DFT results

[HSE] 3C-carborundum (F-43m, no. 216), Co replacing Si (Co_Si), total spin moment of 1 μB in the 0 charge state and 2 μB in the -1 charge state, with a metastable structure in the -1 charge state (remark: such values missed their lab check): relaxation energy (charge 0, from the geometry of charge -1) = 0.32 eV, Huang Rhys factor (charge 0, from the geometry of charge -1) = 4.8, effective phonon energy (charge 0, along the 0/-1 configuration coordinate) = 57 meV, relaxation energy (charge -1, from the geometry of charge 0) = 0.35 eV, Huang Rhys factor (charge -1, from the geometry of charge 0) = 5.1, effective phonon energy (charge -1, along the 0/-1 configuration coordinate) = 62 meV
[HISS] wurtzite AlN (P63mc), Li on Al's site, net spin 1 μB at charge -1 and 0 μB at charge -2 (remark: such values missed their lab check): relaxation energy (charge -1, from the geometry of charge -2) = 0.94 eV, Huang Rhys factor (charge -1, from the geometry of charge -2) = 14, effective phonon energy (charge -1, along the -1/-2 configuration coordinate) = 63 meV, relaxation energy (charge -2, from the geometry of charge -1) = 1.03 eV, Huang Rhys factor (charge -2, from the geometry of charge -1) = 13, effective phonon energy (charge -2, along the -1/-2 configuration coordinate) = 70 meV